We ran DFT (PBE) on CdCO (I212121) (+3% biaxial strain in the (001) plane) and found that its energy relative to the unstrained cell is 2.586 meV/atom and its mean in-plane stress, positive in tension is 0.760 GPa.

When monoclinic ordered Sc₀.₇₅In₀.₂₅N (C2/m) (-1.5% biaxial (001) strain at constant perpendicular cell length) is calculated with DFT (PBE) (remark: doubtful), the energy relative to the unstrained cell is 8.337 meV/atom.